Computed values

* WMoTaC3 (space group P-6, hexagonal): BLYP (remark: doubtful: it includes the strain energy of another functional's geometry) E_f -0.23 eV per atom
* Rh2PdSb (space group I4/mmm, tetragonal): PBEsol+SOC DOS near E_F (about ±0.2 eV) 0.999 states/eV per atom, mean magnitude of the group velocity on the Fermi surface 3.002 10⁵ m/s
* Ba4N2HI (space group R-3m, rhombohedral): r2SCAN hole effective mass m_h* harmonically averaged over directions 1.401 m0
* NbW (space group Cmmm, orthorhombic), at 2.5 GPa: r2SCAN volume 16.6 A^3/atom
* MgLaNS (space group P4/mmm): LAK (remark: doubtful) hole effective mass m_h* harmonically averaged over directions 0.598 m0
* In2GaP2Sb (space group I-4m2), at 1 GPa: PBEsol volume 25.8 A^3/atom
* CsHSe (space group Pm): rev-vdW-DF2 E_f -0.76 eV per atom [observed: CsHSe (Pm-3m): formation enthalpy -36.7 kcal/mol (298 K)]
* Tl4As3Bi (space group P-43m): PET-OMAD-S (machine-learned potential) longitudinal sound speed in the polycrystalline material 2.727 km/s, transverse acoustic velocity v_T in polycrystalline form 1.343 km/s, Debye temperature from elastic constants 140.5 K
* H5NCl2 (space group Imm2, orthorhombic): mTASK (remark: doubtful) hole effective mass m_h* harmonically averaged over directions 2.221 m0
* GaAl2Ge (space group R3m, rhombohedral): rev-vdW-DF2 E_f 0.06 eV per atom
* MgY3O (space group Pm-3m, cubic): SCAN+rVV10 E_f -1.37 eV per atom
* K2Na2OSe (space group P4mm, tetragonal), -0.8% (100) biaxial strain: WC calculated direct band gap 1.825 eV
* SiO2 (space group Ibam): r²SCAN+D4 lowest optical-branch frequency at the BZ center (negative for an imaginary mode) -48.95 1/cm, one-third of the trace of the high-frequency dielectric tensor 2.376, isotropically averaged refractive index n(λ → ∞) 1.541 [observed: SiO2 (cristobalite): refractive index 1.487 (at 589 nm); SiO2 (phase not stated): electronic permittivity 2.3 (from n squared)]
* MgMn2Hg2Te5 (space group Imm2): PBEsol (remark: not the ground state) lowest optical-branch frequency at the BZ center (negative for an imaginary mode) 20.47 1/cm
* TiNi2Ga (space group P4/mmm): PBEsol resistivity ρ at 300 K 78.6 uOhm cm
* ordered Mg0.5Cd0.5Te (space group P-4m2, tetragonal), -1.2% (001) biaxial strain: r2SCAN volume 34.2 A^3/atom